Computed values

transition-state theory on r2SCAN+rVV10 predicts that the reaction Si-H + HBr → Si-Br + H2 of one molecule with one Si-H bond in Si36N22C28H54 model of a-SiCN:H at 39 at% H (at one Si–H bond of length 1.5 Å chosen for a low saddle-point energy, with nearest neighbours 1 H, 1 N and 2 C for the attacked atom and 1 Si for the leaving atom) (remark: not checked against measurements; the glass is a bond-switching model; the highest of 2 saddles; no tunnelling or back reaction) has a decadic logarithm of the kinetic prefactor in s⁻¹ with the zero-point vibrational term at 25 °C of 13.4, a log10 of the rate constant in s⁻¹ from the pre-reaction complex at 400 °C of 8.3, a base-10 logarithm of the per-bond reaction rate in s⁻¹ under equilibrium with the gas phase (p = 1 bar, T = 400 °C) of 3.7, a decadic logarithm of the kinetic prefactor in s⁻¹ with the zero-point vibrational term at 400 °C of 13.5, a log10 of the rate constant in s⁻¹ from the pre-reaction complex at 900 °C of 10.6 and a base-10 logarithm of the per-bond reaction rate in s⁻¹ under equilibrium with the gas phase (p = 1 bar, T = 900 °C) of 5.1.